Calculated properties

HgMn₃Te₄ (space group #164) by r²SCAN+rVV10 (remark: doubtful: it includes the strain energy of another functional's geometry) -> formation energy -0.31 eV per atom
Ru₂SnSi (space group #187) by LDA (remark: doubtful: it includes the strain energy of another functional's geometry) -> formation energy 0.01 eV per atom
AgCu₅Sn₂ (space group #38) by RPBE (remark: doubtful: it includes the strain energy of another functional's geometry) -> formation energy 0.05 eV per atom
InGa (space group #12) by PBEsol -> formation energy 0.06 eV per atom
Pb4Bi2PN (space group Amm2) by PBEsol -> formation energy 0.22 eV per atom
MgInAlO₄ (space group #160) by r²SCAN -> formation energy -2.67 eV per atom
Sn₂CSe₆ (space group #21) by PBEsol+D3(BJ) -> formation energy 0.38 eV per atom
In5Sc3N8 (space group P-42m) by LDA (remark: doubtful: it includes the strain energy of another functional's geometry) -> formation energy -1.01 eV per atom